Relaxed structures from a DFT study of these cases:
- an O vacancy with added F near the interface of Al2O3 on Ga-terminated GaAs(001)
- an O vacancy near the interface of Al2O3 on Ga-terminated GaAs(001)

They can include metastable forms and reference structures, such as a clean host or a free molecule. Learned potentials proposed many of the starting structures, and made any amorphous part.

A periodic cell (Al56As48Ga56H2O94), relaxed in r2SCAN:
256
Lattice="11.3358 0 0 0 11.3358 0 -0.0466 0.1965 31.2178" pbc="T T T"
Ga 8.666 8.701 0.173
Ga 2.571 8.818 0.237
Ga 8.168 2.739 0.267
O 1.735 4.08 0.267
Ga 5.798 5.496 0.345
Ga 0.132 11.249 0.328
Ga 5.271 0.465 0.495
Ga 2.87 2.897 0.995
As 9.829 4.277 1.385
As 1.275 7.137 1.477
As 7.081 7.25 1.496
As 4.117 10.037 1.703
As 9.909 10.041 1.752
As 1.356 1.313 1.921
As 6.981 1.438 1.876
As 4.383 4.422 1.971
Ga 8.479 5.716 2.923
Ga 11.237 2.944 2.993
Ga 2.708 5.823 3.045
Ga 5.627 8.585 3.006
Ga 11.315 8.511 3.058
Ga 8.465 0.023 3.205
Ga 5.722 2.94 3.337
Ga 2.805 11.322 3.3
As 9.878 7.091 4.449
As 9.875 1.532 4.509
As 1.353 4.315 4.451
As 4.192 7.196 4.463
As 7.024 9.925 4.534
As 4.231 1.473 4.616
As 7.164 4.4 4.572
As 1.352 9.89 4.587
Ga 11.29 0.063 5.912
Ga 2.768 2.91 5.94
Ga 11.298 5.71 5.907
Ga 5.621 5.767 5.895
Ga 8.473 8.498 5.911
Ga 5.655 0.04 5.987
Ga 8.508 2.917 5.977
Ga 2.819 8.537 5.977
As 4.231 4.321 7.32
As 1.397 7.102 7.35
As 9.893 9.951 7.313
As 1.378 1.454 7.352
As 7.084 1.478 7.361
As 9.921 4.306 7.381
As 7.045 7.125 7.36
As 4.231 9.955 7.381
Ga -0.009 8.547 8.748
Ga 8.506 11.372 8.747
Ga 5.639 2.89 8.754
Ga 11.311 2.865 8.784
Ga 2.829 5.709 8.768
Ga 8.464 5.695 8.775
Ga 5.655 8.549 8.793
Ga 2.804 11.364 8.778
As 9.902 7.125 10.149
As 4.251 1.436 10.158
As 9.904 1.428 10.198
As 1.421 4.271 10.154
As 7.057 4.276 10.209
As 4.228 7.138 10.202
As 1.403 9.935 10.212
As 7.108 9.964 10.168
Ga 0 5.703 11.536
Ga 2.812 2.826 11.553
Ga 8.462 2.814 11.623
Ga 5.65 5.73 11.614
Ga 8.524 8.548 11.584
Ga -0.005 11.363 11.631
Ga 5.7 11.372 11.575
Ga 2.817 8.522 11.671
As 9.975 4.227 12.918
As 4.19 4.266 12.928
As 1.438 1.43 13.026
As 1.373 7.056 13.042
As 7.11 7.164 13.006
As 4.322 9.969 13.016
As 7.056 1.396 13.092
As 9.932 9.924 13.054
Ga 8.605 5.688 14.263
Ga 2.989 0.121 14.421
Ga 0.067 2.913 14.436
Ga 5.548 2.886 14.378
Ga 2.653 5.449 14.424
Ga -0.004 8.493 14.492
Ga 5.717 8.576 14.493
Ga 8.474 11.244 14.514
As 7.099 4.341 15.56
As 4.247 6.902 15.594
As 9.961 1.4 15.776
As 1.66 9.895 15.771
As 9.874 7.035 15.855
As 4.131 1.668 15.971
As 1.142 4.385 16.016
As 7.088 9.925 16.125
Ga 8.316 2.796 16.886
Ga 0.308 0.151 17.006
Ga 5.74 5.675 17.055
Ga 3.193 8.39 17.089
Ga 5.785 0.404 17.213
Ga 8.194 7.945 17.365
Ga 2.3 2.845 17.53
O 7.011 1.753 17.878
H 5.008 4.66 17.997
Ga 11.069 6.815 18.032
O 6.599 7.118 17.958
O 1.321 1.298 18.183
O 8.702 3.682 18.439
O 11.25 10.448 18.484
O 4.293 8.5 18.551
O 4.698 11.257 18.677
O 9.354 7.61 18.851
O 2.773 3.949 18.993
O 11.183 5.216 18.998
Al 0.755 8.962 19.024
Al 7.511 2.459 19.491
Al 5.784 7.634 19.549
O 2.146 10.04 19.489
Al 1.043 0.174 19.626
Al 9.981 3.943 19.682
Al 3.921 9.794 19.759
Al 5.167 0.809 20.094
O 6.361 3.816 20.062
Al 4.33 4.093 20.055
Al 1.333 4.808 20.09
O 4.832 6.078 20.141
O 6.878 0.773 20.307
O 0.286 3.217 20.314
O 1.814 6.68 20.284
O 9.062 2.384 20.373
O 6.048 9.339 20.403
O 7.249 6.939 20.47
Al 8.849 7.646 20.554
O 0.04 8.654 20.646
O 4.325 2.271 20.677
Al 7.194 5.217 20.824
O 10.858 11.369 20.784
O 9.006 4.975 20.878
O 1.811 1.03 21.039
Al 3.416 6.703 21.034
O 8.731 9.368 21.009
O 3.848 8.445 21.085
Al 7.319 10.505 21.161
O 4.224 11.046 21.171
O 3.034 4.717 21.274
Al 9.694 1.19 21.384
Al 0.512 7.095 21.467
Al 10.375 9.842 21.54
Al 0.851 2.347 21.703
O 0.311 5.292 21.71
Al 3.366 1.238 21.817
O 9.895 7.162 22.038
O 8.545 0.235 22.213
Al 4.995 9.299 22.21
Al 9.968 5.285 22.416
O 6.698 5.219 22.532
O 10.729 1.923 22.638
O 6.451 10.34 22.814
O 2.118 2.832 22.859
O 3.501 6.605 22.91
Al 2.91 4.557 23.047
O 5.993 7.896 23.028
O 1.016 7.696 23.066
O 6.645 2.136 23.252
O 8.986 3.895 23.33
Al 5.343 6.215 23.334
O 10.71 9.727 23.298
O 3.954 0.895 23.451
Al 7.198 3.82 23.512
O 4.562 4.418 23.629
O 3.684 9.442 23.559
Al 7.627 0.365 23.738
Al 10.61 7.661 23.841
Al 2.609 7.965 23.821
Al 9.809 2.506 24.033
O 10.591 5.863 24.046
Al 7.099 8.886 24.076
O 1.459 0.722 24.278
Al 5.307 1.651 24.272
Al 0.343 10.697 24.45
Al 3.045 10.929 24.44
Al 1.509 2.617 24.635
O 1.973 4.511 24.595
O 8.205 10.217 24.572
O 8.745 7.84 24.674
O 8.729 1.415 24.83
O 11.129 3.121 24.99
O 1.731 9.709 24.996
O 5.264 6.313 25.086
O 6.387 0.522 25.198
O 6.777 4.231 25.159
Al 4.965 4.481 25.409
Al 10.865 4.848 25.417
O 4.647 2.672 25.518
O 2.311 7.226 25.502
Al 9.44 9.415 25.512
O 10.984 8.204 25.584
O 6.077 8.978 25.613
O 10.582 10.803 25.818
O 3.953 11.412 25.926
Al 2.224 5.507 26.058
Al 1.299 8.502 26.241
O 9.371 5.151 26.339
Al 5.832 7.358 26.345
Al 7.769 1.169 26.414
O 2.008 2.331 26.385
Al 5.62 10.548 26.363
Al 8.943 7.116 26.506
Al 3.68 1.745 26.605
Al 7.58 4.59 26.71
O 3.734 4.888 26.667
O 0.601 5.278 26.773
O 7.317 6.524 26.809
O 7.911 2.801 27.035
O 8.843 8.928 27.102
Al 10.528 11.109 27.549
O 4.604 7.249 27.6
O 6.668 11.505 27.601
O 9.06 0.7 27.796
Al 0.849 2.317 27.788
O 6.04 4.542 27.809
O 2.07 9.045 27.757
O 4.805 9.858 27.839
O 0.689 0.571 28.024
O 10.663 3.177 27.999
O 9.922 6.936 28.005
Al 10.389 5.195 28.113
O 4.336 1.688 28.217
Al 4.502 5.555 28.282
Al 9.001 2.67 28.428
Al 3.727 8.555 28.388
O 10.992 9.715 28.502
O 8.622 4.526 28.76
Al 9.639 8.566 28.771
Al 4.814 11.325 28.776
Al 1.409 10.369 28.925
O 1.853 2.851 29.132
O 3.026 5.398 29.138
Al 7.684 11.462 29.212
Al 6.945 4.863 29.302
O 3.008 11.306 29.302
Al 3.13 1.732 29.544
O 0.094 5.356 29.595
O 8.417 9.849 29.719
Al 1.707 4.586 29.812
O 5.681 6.039 29.751
O 8.277 1.853 29.873
O 3.509 8.491 30.066
O 6.003 11.453 30.079
H 10.771 0.957 30.416
O 9.786 7.736 30.476
O 1.163 10.133 30.706
O 6.9 4.215 30.933
O 3.951 1.973 31.06
Ga 10.854 6.269 31.151

A periodic cell (Al56As48Ga56H2O94, charge +1, net moment 1 μB), relaxed in r2SCAN:
256
Lattice="11.3358 0 0 0 11.3358 0 -0.0466 0.1965 31.2178" pbc="T T T"
Ga 8.663 8.694 0.166
Ga 2.571 8.816 0.24
Ga 8.161 2.739 0.267
O 1.735 4.086 0.259
Ga 5.79 5.496 0.33
Ga 0.127 11.247 0.318
Ga 5.266 0.466 0.5
Ga 2.86 2.899 0.993
As 9.815 4.283 1.387
As 1.259 7.143 1.478
As 7.062 7.257 1.489
As 4.1 10.046 1.711
As 9.893 10.05 1.746
As 1.334 1.324 1.918
As 6.965 1.451 1.882
As 4.369 4.434 1.964
Ga 8.456 5.728 2.917
Ga 11.217 2.953 2.993
Ga 2.69 5.832 3.041
Ga 5.606 8.592 3.005
Ga 11.293 8.521 3.054
Ga 8.446 0.031 3.201
Ga 5.699 2.955 3.336
Ga 2.78 11.335 3.299
As 9.847 7.108 4.449
As 9.845 1.547 4.512
As 1.325 4.333 4.453
As 4.161 7.212 4.469
As 6.996 9.942 4.535
As 4.201 1.493 4.617
As 7.135 4.419 4.574
As 1.319 9.908 4.588
Ga 11.255 0.081 5.913
Ga 2.733 2.929 5.937
Ga 11.264 5.728 5.903
Ga 5.588 5.785 5.895
Ga 8.439 8.515 5.908
Ga 5.621 0.058 5.983
Ga 8.472 2.934 5.975
Ga 2.781 8.559 5.978
As 4.187 4.345 7.325
As 9.847 9.976 7.319
As 1.336 1.48 7.356
As 7.039 1.503 7.367
As 9.879 4.33 7.385
As 1.347 7.131 7.356
As 7.004 7.15 7.364
As 4.188 9.985 7.387
Ga 8.454 0.059 8.747
Ga 2.761 0.066 8.779
Ga 5.588 2.913 8.755
Ga 11.263 2.887 8.782
Ga 2.782 5.741 8.761
Ga 8.419 5.721 8.774
Ga 5.608 8.574 8.789
Ga 11.269 8.573 8.752
As 4.191 1.479 10.183
As 9.851 1.452 10.207
As 1.365 4.309 10.152
As 7.002 4.308 10.212
As 4.177 7.168 10.206
As 9.831 7.163 10.171
As 1.353 9.968 10.21
As 7.044 9.999 10.176
Ga 11.284 5.74 11.525
Ga 8.391 2.836 11.611
Ga 2.749 2.89 11.562
Ga 5.598 5.762 11.614
Ga 8.428 8.577 11.602
Ga 5.629 11.397 11.587
Ga 11.278 11.381 11.626
Ga 2.774 8.57 11.661
As 9.886 4.288 12.905
As 1.382 1.468 13.022
As 4.133 4.324 12.961
As 1.323 7.097 13.033
As 6.975 7.233 13.05
As 4.253 9.999 13.047
As 6.984 1.431 13.1
As 9.867 9.943 13.058
Ga 8.474 5.728 14.223
Ga 2.903 0.138 14.434
Ga 5.488 2.927 14.391
Ga 11.25 2.889 14.36
Ga 2.755 5.689 14.441
Ga -0.002 8.566 14.469
Ga 8.412 11.277 14.492
Ga 5.523 8.57 14.61
As 6.984 4.427 15.574
As 9.85 1.462 15.781
As 9.817 7.06 15.833
As 1.559 9.955 15.797
As 1.346 4.185 15.884
As 3.971 7.146 15.935
As 4.127 1.63 15.992
As 7.061 9.932 16.095
Ga 8.227 2.885 16.876
Ga 0.215 0.215 16.966
Ga 5.611 5.776 17.063
Ga 5.825 0.404 17.237
Ga 11.241 5.61 17.157
Ga 8.166 8.018 17.358
Ga 2.395 2.7 17.607
Ga 2.717 8.686 17.714
O 7.01 1.785 17.882
H 5.036 4.681 18.042
O 6.655 7.118 17.964
O 1.281 1.241 18.189
O 8.744 3.709 18.421
O 11.162 10.427 18.421
O 4.378 8.486 18.612
O 4.793 11.287 18.707
Al 11.037 8.748 18.824
O 11.229 5.096 18.895
O 9.398 8.011 18.87
O 2.804 3.907 18.977
O 2.353 10.025 19.228
Al 7.54 2.444 19.498
Al 5.81 7.638 19.544
Al 1.124 11.316 19.569
Al 10.02 3.873 19.691
Al 4.077 9.807 19.805
Al 5.207 0.85 20.129
O 6.403 3.803 20.061
Al 4.375 4.095 20.054
Al 1.387 4.776 20.1
O 4.881 6.077 20.171
O 1.858 6.655 20.214
O 6.92 0.795 20.325
O 9.128 2.327 20.308
O 0.339 3.193 20.332
O 7.318 6.925 20.417
O 6.081 9.344 20.424
Al 8.855 7.701 20.606
O -0.022 8.632 20.575
O 4.341 2.289 20.699
Al 7.243 5.206 20.81
O 10.896 11.303 20.761
O 9.051 4.936 20.851
O 1.859 0.913 20.997
Al 3.443 6.723 21.02
O 3.863 8.465 21.134
O 8.734 9.388 21.107
O 3.048 4.704 21.249
Al 7.329 10.53 21.205
O 4.288 11.065 21.192
Al 9.74 1.15 21.355
Al 0.565 7.104 21.395
O 0.309 5.324 21.613
Al 10.393 9.834 21.6
Al 0.9 2.238 21.661
Al 3.381 1.235 21.842
O 9.89 7.156 22.042
O 8.577 0.255 22.224
Al 5.028 9.286 22.264
Al 10 5.277 22.391
O 6.758 5.218 22.518
O 10.773 1.874 22.61
O 2.181 2.759 22.8
O 6.473 10.347 22.84
O 3.539 6.58 22.892
Al 2.976 4.513 23.019
O 1.054 7.701 23
O 6.046 7.885 23.027
O 6.678 2.121 23.258
O 9.026 3.87 23.301
Al 5.388 6.201 23.322
O 10.761 9.711 23.32
O 3.989 0.87 23.467
Al 7.233 3.807 23.507
O 4.625 4.396 23.602
O 3.725 9.419 23.594
Al 7.667 0.357 23.761
Al 10.652 7.634 23.832
Al 2.642 7.938 23.8
Al 9.846 2.474 24.004
O 10.652 5.835 24.014
Al 7.15 8.863 24.095
O 1.493 0.706 24.273
Al 5.345 1.627 24.283
O 2.031 4.458 24.549
Al 0.384 10.685 24.478
Al 3.085 10.91 24.462
Al 1.549 2.589 24.616
O 8.257 10.196 24.562
O 8.779 7.815 24.676
O 8.77 1.405 24.836
O 11.166 3.102 24.953
O 1.767 9.698 25.012
O 5.291 6.301 25.072
O 6.43 0.505 25.212
O 6.814 4.227 25.15
Al 5.003 4.468 25.401
Al 10.871 4.82 25.4
O 4.681 2.662 25.515
O 2.323 7.194 25.465
Al 9.484 9.393 25.515
O 11.024 8.185 25.567
O 6.115 8.965 25.619
O 10.612 10.788 25.83
O 3.992 11.405 25.941
Al 2.245 5.472 26.019
Al 1.336 8.475 26.238
O 9.388 5.141 26.321
Al 5.848 7.343 26.343
Al 7.8 1.156 26.425
O 2.033 2.318 26.375
Al 5.653 10.531 26.381
Al 8.957 7.1 26.508
Al 3.71 1.743 26.61
O 3.754 4.873 26.642
Al 7.601 4.576 26.712
O 0.627 5.247 26.735
O 7.333 6.511 26.812
O 7.927 2.79 27.035
O 8.869 8.911 27.098
O 4.61 7.237 27.586
Al 10.547 11.1 27.561
O 6.69 11.496 27.614
O 9.083 0.695 27.801
Al 0.868 2.308 27.778
O 6.049 4.53 27.795
O 2.092 9.023 27.757
O 4.831 9.841 27.852
O 0.71 0.562 28.022
O 10.677 3.171 27.986
O 9.948 6.921 27.994
Al 10.403 5.179 28.104
O 4.353 1.681 28.226
Al 4.508 5.54 28.265
Al 9.017 2.659 28.429
Al 3.747 8.539 28.397
O 11.01 9.702 28.506
O 8.628 4.52 28.743
Al 9.658 8.552 28.77
Al 4.827 11.314 28.784
Al 1.427 10.355 28.924
O 1.863 2.842 29.127
O 3.03 5.387 29.115
Al 7.693 11.457 29.225
Al 6.95 4.858 29.291
O 3.023 11.293 29.301
Al 3.138 1.722 29.544
O 0.1 5.346 29.587
O 5.682 6.032 29.734
O 8.428 9.842 29.715
Al 1.715 4.579 29.802
O 8.286 1.85 29.877
O 3.516 8.481 30.075
O 6.011 11.448 30.091
H 10.77 0.949 30.4
O 9.784 7.723 30.472
O 1.17 10.135 30.707
O 6.902 4.219 30.925
O 3.942 1.969 31.067
Ga 10.856 6.258 31.144

A periodic cell (Al56As48Ga56H2O94, charge +1, net moment 1 μB), relaxed in r2SCAN:
256
Lattice="11.3358 0 0 0 11.3358 0 -0.0466 0.1965 31.2178" pbc="T T T"
Ga 8.659 8.701 0.173
Ga 2.567 8.819 0.245
Ga 8.16 2.743 0.269
O 1.74 4.099 0.27
Ga 5.789 5.499 0.336
Ga 0.123 11.252 0.323
Ga 5.267 0.47 0.503
Ga 2.863 2.906 0.999
As 9.815 4.287 1.389
As 1.26 7.146 1.48
As 7.063 7.261 1.49
As 4.102 10.051 1.711
As 9.895 10.053 1.75
As 1.337 1.329 1.917
As 6.968 1.454 1.883
As 4.372 4.438 1.971
Ga 8.461 5.734 2.917
Ga 11.222 2.96 2.99
Ga 2.694 5.839 3.041
Ga 5.611 8.599 3.003
Ga 11.299 8.527 3.055
Ga 8.452 0.037 3.202
Ga 5.707 2.959 3.337
Ga 2.786 11.342 3.298
As 9.856 7.114 4.447
As 9.855 1.553 4.507
As 1.334 4.337 4.45
As 4.17 7.219 4.463
As 7.004 9.946 4.533
As 4.209 1.497 4.614
As 7.144 4.425 4.571
As 1.33 9.914 4.586
Ga 11.268 0.089 5.907
Ga 2.745 2.937 5.933
Ga 11.277 5.736 5.899
Ga 5.6 5.795 5.888
Ga 8.453 8.524 5.905
Ga 5.632 0.064 5.979
Ga 8.486 2.943 5.969
Ga 2.796 8.568 5.972
As 4.203 4.355 7.315
As 1.367 7.139 7.346
As 9.865 9.984 7.312
As 1.35 1.486 7.35
As 7.056 1.51 7.355
As 9.895 4.335 7.377
As 7.02 7.157 7.357
As 4.204 9.99 7.382
Ga 8.475 0.072 8.738
Ga 5.61 2.927 8.741
Ga 11.298 8.587 8.741
Ga 2.779 0.073 8.773
Ga 11.28 2.896 8.776
Ga 2.801 5.749 8.754
Ga 8.44 5.731 8.763
Ga 5.63 8.585 8.784
As 1.385 4.317 10.14
As 9.866 7.167 10.147
As 4.218 1.494 10.161
As 9.87 1.464 10.199
As 7.031 4.312 10.2
As 4.201 7.174 10.195
As 1.376 9.98 10.207
As 7.07 10.011 10.163
Ga 2.77 2.893 11.546
Ga 11.306 5.748 11.516
Ga 5.66 0.087 11.566
Ga 8.419 2.849 11.616
Ga 5.628 5.77 11.599
Ga 8.479 8.595 11.572
Ga 11.3 11.401 11.626
Ga 2.803 8.577 11.655
As 4.172 4.317 12.937
As 9.919 4.296 12.909
As 1.407 1.49 13.013
As 1.331 7.116 13.016
As 7.044 7.23 13.002
As 4.278 10.04 13.01
As 9.895 9.956 13.046
As 7.012 1.443 13.098
Ga 8.518 5.74 14.238
Ga 2.87 0.108 14.439
Ga 5.502 2.925 14.402
Ga 11.293 2.911 14.378
Ga 2.771 5.696 14.394
Ga 0.054 8.622 14.482
Ga 5.626 8.638 14.508
Ga 8.464 11.304 14.49
As 7.022 4.417 15.569
As 4.138 7.154 15.736
As 9.93 1.445 15.794
As 9.846 7.084 15.832
As 1.693 9.851 15.824
As 1.393 4.218 15.9
As 4.126 1.621 15.981
As 7.101 9.951 16.078
Ga 8.262 2.852 16.879
Ga 0.319 0.135 16.967
Ga 5.641 5.803 17.041
Ga 5.816 0.388 17.223
Ga 11.29 5.658 17.178
Ga 8.176 8.027 17.36
Ga 2.413 2.688 17.625
O 7.018 1.766 17.87
H 4.993 4.766 18.013
O 6.624 7.17 17.956
O 1.313 1.219 18.21
Ga 2.276 8.404 18.29
O 8.739 3.694 18.427
O 11.167 10.419 18.442
O 4.175 8.327 18.664
O 4.777 11.25 18.694
Al 11.066 8.719 18.827
O 11.239 5.086 18.904
O 9.411 7.989 18.864
O 2.812 3.899 19.003
O 2.322 10.035 19.415
Al 7.531 2.431 19.492
Al 5.765 7.603 19.547
Al 1.094 11.324 19.624
Al 10.009 3.87 19.7
Al 4.091 9.772 19.79
Al 5.189 0.826 20.115
O 6.382 3.782 20.056
Al 4.359 4.07 20.102
Al 1.376 4.766 20.124
O 4.884 6.023 20.229
O 6.903 0.779 20.309
O 9.11 2.324 20.322
O 1.875 6.668 20.258
O 6.049 9.33 20.328
O 0.325 3.19 20.361
O 7.299 6.911 20.404
Al 8.845 7.681 20.595
O 11.271 8.614 20.603
O 4.328 2.262 20.71
Al 7.212 5.196 20.812
O 10.873 11.295 20.783
O 9.03 4.934 20.852
O 1.835 0.925 21.044
Al 3.454 6.698 21.075
O 8.698 9.368 21.094
O 3.883 8.435 21.178
Al 7.297 10.506 21.175
O 4.297 11.041 21.201
O 3.02 4.687 21.285
Al 9.72 1.145 21.369
Al 0.553 7.109 21.421
O 0.288 5.335 21.615
Al 10.349 9.825 21.61
Al 0.884 2.25 21.704
Al 3.379 1.192 21.845
O 9.851 7.147 22.065
O 8.553 0.233 22.217
Al 4.988 9.285 22.31
Al 9.974 5.278 22.397
O 6.736 5.205 22.524
O 10.748 1.865 22.631
O 6.452 10.324 22.817
O 2.145 2.775 22.851
O 3.516 6.564 22.937
O 1.032 7.698 23.028
O 6.023 7.874 23.041
Al 2.949 4.509 23.06
O 6.655 2.112 23.259
O 9.007 3.865 23.306
Al 5.374 6.186 23.343
O 10.727 9.701 23.332
O 3.964 0.858 23.481
Al 7.217 3.796 23.513
O 4.605 4.386 23.625
O 3.696 9.415 23.63
Al 7.644 0.345 23.752
Al 10.621 7.627 23.845
Al 2.615 7.931 23.835
Al 9.825 2.474 24.021
O 10.635 5.827 24.022
Al 7.137 8.843 24.101
O 1.468 0.701 24.299
Al 5.324 1.622 24.288
Al 0.354 10.68 24.485
Al 3.05 10.91 24.49
Al 1.524 2.588 24.644
O 1.999 4.469 24.587
O 8.231 10.187 24.559
O 8.755 7.808 24.686
O 8.744 1.395 24.835
O 11.142 3.097 24.976
O 1.732 9.692 25.031
O 5.284 6.291 25.092
O 6.407 0.492 25.206
O 6.805 4.219 25.157
Al 4.995 4.459 25.423
Al 10.867 4.82 25.412
O 4.671 2.653 25.529
O 2.301 7.194 25.5
Al 9.457 9.391 25.522
O 10.993 8.173 25.584
O 6.1 8.958 25.625
O 10.583 10.785 25.836
O 3.97 11.402 25.959
Al 2.23 5.473 26.056
O 9.379 5.143 26.328
Al 1.303 8.472 26.262
Al 7.781 1.152 26.424
O 2.02 2.318 26.395
Al 5.841 7.339 26.357
Al 5.636 10.525 26.384
Al 8.949 7.097 26.518
Al 3.697 1.741 26.625
Al 7.595 4.574 26.719
O 3.743 4.864 26.659
O 0.607 5.247 26.763
O 7.325 6.507 26.827
O 7.918 2.785 27.035
O 8.849 8.909 27.107
O 4.599 7.234 27.596
Al 10.531 11.098 27.567
O 6.675 11.494 27.613
O 9.067 0.692 27.808
Al 0.855 2.305 27.797
O 6.037 4.526 27.798
O 2.078 9.022 27.772
O 4.819 9.838 27.86
O 0.695 0.559 28.031
O 10.666 3.167 28
O 9.936 6.92 28.008
Al 10.395 5.179 28.113
O 4.345 1.683 28.238
Al 4.495 5.539 28.275
Al 9.004 2.656 28.432
Al 3.736 8.537 28.406
O 10.999 9.698 28.507
O 8.614 4.518 28.743
Al 9.644 8.552 28.777
Al 4.815 11.312 28.789
Al 1.415 10.356 28.931
O 1.853 2.842 29.143
O 3.006 5.399 29.111
Al 7.683 11.457 29.226
Al 6.938 4.855 29.294
O 3.012 11.295 29.309
Al 3.131 1.723 29.556
O 0.086 5.344 29.599
O 5.666 6.025 29.74
O 8.42 9.845 29.72
Al 1.704 4.583 29.811
O 8.276 1.851 29.881
O 3.516 8.482 30.085
O 6.004 11.449 30.093
H 10.765 0.954 30.405
O 9.779 7.729 30.481
O 1.162 10.135 30.713
O 6.901 4.223 30.931
O 3.943 1.974 31.073
Ga 10.848 6.264 31.151
